Task: estimate the r2SCAN result for thallium molybdate (Tl2MoO4) in C2.
Answer: rms vibrational amplitude of thallium along a single axis at T = 0 K 0.048 Å, rms vibrational amplitude of molybdenum along a single axis at T = 0 K 0.044 Å and rms vibrational amplitude of oxygen along a single axis at T = 0 K 0.080 Å

Task: estimate the LAK result for Rb in Im-3m.
Answer: elastic stiffness c33 3.5 GPa, elastic stiffness c44 1.8 GPa and elastic stiffness c66 1.8 GPa
Experimentally, it has a C44 of 1.71 GPa (cubic, single crystal, 170 K).

Q: What does HSE06 give for Ba3SrPt2O9 in P-3m1?
A: The maximum magnitude of the atomic-sphere moment μ(Pt) is 0.43 Bohr magnetons and the maximum magnitude of the atomic-sphere moment μ(O) is 0.16 Bohr magnetons.

Task: estimate the r2SCAN+rVV10 result for Cs2Cu2HgCl6 in C2/m.
Answer: electric field gradient (EFG) V_zz at mercury nuclei 8.05 ×10²¹ V/m², EFG asymmetry parameter η at the Hg site 0.13, magnitude of the Hg quadrupole coupling constant 75.3 MHz and highest pure quadrupole resonance frequency of mercury 37.8 MHz

Q: What does HSE06 give for K3Cu2CoF9 in P4/mmm?
A: The calculated energy gap is 2.16 eV.

Task: estimate the r2SCAN with HSE06 band edges result for Gd_Al in Al3O3N in R-3m (Wyckoff position 6c at (0, 0, 0.37), growth conditions giving the defect its lowest formation energy).
Answer: ΔH_f (E_F = E_VBM + E_g/2) 2.42 eV

Q: What does r2SCAN give for the 193Ir Mössbauer spectrum of Ba2IrF8 in C2/m?
A: The QS(Ir) is -6.35 mm/s, the electric field gradient (EFG) V_zz at iridium nuclei is -38.9 ×10²¹ V/m² and the EFG asymmetry parameter η at the Ir site is 0.61.

Q: What does r2SCAN give for the 197Au Mössbauer spectrum of Zr3Au2Al in P4/mmm?
A: The QS(Au) is -1.84 mm/s, the electric field gradient (EFG) V_zz at gold nuclei is -17.4 ×10²¹ V/m² and the EFG asymmetry parameter η at the Au site is 0.00.

Task: estimate the r2SCAN result for Au2ZnGa8 in C2/m.
Answer: electric field gradient (EFG) V_zz at gold nuclei 15.7 ×10²¹ V/m², EFG asymmetry parameter η at the Au site 0.96, magnitude of the Au quadrupole coupling constant 207 MHz and highest pure quadrupole resonance frequency of gold 119 MHz

Task: estimate the r2SCAN+rVV10 result for Sr6AuN in C2/m.
Answer: magnitude of the N quadrupole coupling constant 0.125 MHz and highest pure quadrupole resonance frequency of nitrogen 0.119 MHz

Q: What does r2SCAN+U give for NiInGaF6 in P312?
A: The rms vibrational amplitude of nickel along a single axis at T = 0 K is 0.045 Å, the rms vibrational amplitude of indium along a single axis at T = 0 K is 0.056 Å, the rms vibrational amplitude of gallium along a single axis at T = 0 K is 0.042 Å and the rms vibrational amplitude of fluorine along a single axis at T = 0 K is 0.066 Å.

Q: What does r2SCAN+D3 give for a-GeSbSe (atomic ratio Ge:Sb:Se = 12:12:76) (remark: a learned potential made the glass)?
A: The calculated E_g (without band tails) is 1.723 eV.